DFT results

The Ru interstitial in 4H-silicon carbide (4H polytype, charge +1, spin 1/2, about Cs symmetry, nucleus: Si with 4 C at 1.84 to 1.88 Å, 4.01 Å from the atom with the most spin) was studied in PBEsol on HSE06 geometries (remark: the isotropic part lacks core polarization), where its isotropic hyperfine constant a(²⁹Si) equals -53.2 MHz and its anisotropic HF interaction constant b for ²⁹Si (defined by A∥ = a + 2b) equals -5.23 MHz.